Calculated properties

Compound, Symmetry, Functional, Remark, Calculated energy gap [eV]
tetragonal Mg6AuIn, "P4/mmm, No. 123", r2SCAN meta-GGA, -, 0.00
monoclinic Tl3Nd2DyTe6, "C2/m, No. 12", HSE06 hybrid DFT, 4f levels left out, 0.93
hexagonal Tb3CuSiS7, "P6_3, No. 173", HSE06 hybrid DFT, 4f levels left out, 2.68
triclinic C14H14F2N2NiO10S2, "P-1, No. 2", HSE06 hybrid DFT, -, 4.30
ZrFe4Ge2, Pnnm, HSE06 hybrid DFT, -, 0.00
monoclinic Sc2Zr, "C2/c, No. 15", r2SCAN meta-GGA, -, 0.00
triclinic SrCaLaSbO6, "P-1, No. 2", HSE06 hybrid DFT, -, 5.35
rhombohedral CaIn4SnSe8, "R3m, No. 160", HSE06 hybrid DFT, -, 0.00
Ce3IBr7, P3m1, HSE06 hybrid DFT, -, 0.00
orthorhombic LaRu2P, "Cmcm, No. 63", r2SCAN meta-GGA, -, 0.00
WAl, P4/nmm, r2SCAN meta-GGA, -, 0.00
KTlUO4, I4mm, r2SCAN meta-GGA, -, 2.07
orthorhombic IrPtSi2, "Pmc2_1, No. 26", r2SCAN meta-GGA, -, 0.00
Pt3Au7, C2/m, r2SCAN meta-GGA, -, 0.00
tetragonal Cd4MnTe4Se, "I-4, No. 82", r2SCAN+rVV10, -, 1.39
La2YMg3Ir2Pt, Amm2, r2SCAN meta-GGA, -, 0.00
monoclinic Y3NiSi3, "C2/m, No. 12", r2SCAN meta-GGA, -, 0.00
IrF3, R-3c, HSE06 hybrid DFT, -, 3.23
NiCoCrO4, P41, HSE06 hybrid DFT, -, 3.17
cubic Cs2PbPdF6, "Fm-3m, No. 225", HSE06 hybrid DFT, -, 3.24
trigonal Rb3NaCo2Br8, "P-3m1, No. 164", r2SCAN+U+rVV10, -, 3.15
monoclinic Na3Tm2ScO6, "C2/m, No. 12", HSE06 hybrid DFT, 4f levels left out, 6.14
triclinic NaLi2BP2O8, "P-1, No. 2", HSE06 hybrid DFT, -, 7.93
monoclinic SrAlVO5, "C2/c, No. 15", HSE06 hybrid DFT, -, 3.87